First-principles data

* Zr2In (P63/mmc), neutral H interstitial, 36-atom cell: PBEsol mean density of states in a window of roughly ±0.4 eV centred on E$_F$ 0.976 states/eV per atom
* monoclinic BaZnSn$_2$ (C2/c), Cu substitutional on Zn, site fraction 1/8: r2SCAN a 4.997 angstrom, unit cell dimension b 19.43 angstrom, c lattice constant 4.753 angstrom, avg. dopant–NN distance (5 neighbors) 2.694 angstrom, atomic volume change ΔΩ/Ω$_0$ -0.966 %
* tetragonal Pt$_4$Cu$_3$Sn (I4/mmm), neutral Cu vacancy (next to 4 Cu and 8 Pt), 32 atoms per supercell, pure elements as reference: HSE06 (remark: doubtful: it includes the strain energy of another functional's geometry) defect formation energy 1.57 eV
* orthorhombic ordered AlP$_{0.25}$As$_{0.25}$Sb$_{0.5}$ (Amm2), Se substitutional on P, site fraction 1/4: PBEsol calculated maximum gap around the Fermi energy 0.439 eV, calculated gap between the highest occupied and lowest unoccupied levels 0.000 eV
* orthorhombic ScNbPt$_2$Sn$_2$ (Pmn2$_1$): PBEsol mean atomic volume 20.4 Å³/atom
* orthorhombic Cs$_2$MnSe$_2$ (Ibam): AK13 (remark: not the ground state) largest local spin magnetic moment μ$_{spin}$ 4.472 Bohr magnetons
* orthorhombic BaInP (100) surface (Pnma), 11.4 Å thick film: HSE06 calculated energy gap 0.00 eV
* orthorhombic ordered Ba$_{1.5}$Ca$_{0.5}$CoNaN (Fmmm): HSE06 formation enthalpy 0.07 eV atom⁻¹